At the HSE06 level, cubic Cu<sub>3</sub>PaSe<sub>4</sub> (space group P-43m, No. 215) shows a formation energy of -0.6 eV per atom.

At the r2SCAN level, LaPd (space group Pm-3m) shows a formation energy of -0.8 eV per atom. In experiments on LaPd (Cmcm), the formation enthalpy is -150 kJ/mol (298 K, high temperature calorimetry).